DFT results

monoclinic HfO2 (P21/c) alloyed with Y and Mo at 12.5% and 6.25% of the metal sites, respectively, stress-free, one quasi-random Hf26Y4Mo2O64 cell
functional: r2SCAN+rVV10
mean Bader net atomic charge on yttrium: 2.24 e
mean Bader net atomic charge on hafnium: 2.72 e
mean Bader net atomic charge on molybdenum: 2.85 e
mean Bader net atomic charge on oxygen: -1.33 e

polar Pca2₁ ZrO2 containing Y on 12.5% of cation sites together with compensating O-site vacancies on 3.12% of O sites, clamped to the polar phase's (111) plane at +2% biaxial strain, in its own lowest orientation, one quasi-random Zr28Y4O62 cell
functional: r2SCAN+rVV10
remark: the best-oriented polar phase is strongly distorted
mean Bader net atomic charge on yttrium: 2.26 e
mean Bader net atomic charge on zirconium: 2.68 e
mean Bader net atomic charge on oxygen: -1.36 e